Computed values

At the r2SCAN-D4/SMD//B3LYP-D4 with no outer waters level, the aqueous conversion of [NbO(C2H3O2)(OH)2(H2O)] (distorted octahedral, singlet, ligand bound by 2 carboxyl O) to [NbO(C2H3O2)(OH)2] (square pyramidal, singlet, ligand bound by 2 carboxyl O) (balanced by liquid water; ligand, in any protonation state: acetate) (remark: not checked against measurements) shows a change in standard Gibbs free energy at 25 °C of 12.0 kJ mol⁻¹.
According to r2SCAN on HSE06 geometries, Pd on Si's site in diamond cubic Si in Fd-3m (charge -1, spin 1/2, about C1 symmetry) (remark: not the lowest state that a search found; the ground state is unsure) has a total net spin on palladium atoms of 0.21 electrons and a total net spin on silicon atoms of 0.79 electrons.
At the rev-vdW-DF2//r2SCAN+rVV10 level, the reaction Sr* + 2 F* + H(Me2amd)(g) → Sr vacancy + SrF(Me2amd)(g) + HF(g) (Me2amd = N,N'-dimethylacetamidinate) at a top Sr atom (originally bonded to 7 F) on SrF2 (111) surface (surface area of 1.29 nm² per cell) (remark: r2SCAN+rVV10 missed its lab check on which materials etch) shows an energy of the overall reaction per atom removed of 6.63 eV.
At the r²SCAN level, Si_{i} in NiSi2 in Fm-3m, No. 225 (remark: not checked against measurements; its lowest form is Si on Ni's site plus Ni interstitial; which defect holds an off-stoichiometry is unsure) shows an effective defect formation energy in the stoichiometric compound at 300 °C of 3.69 eV and a binding energy of the complex (Si on Ni's site and Ni interstitial, > 0 is attractive) of -0.06 eV.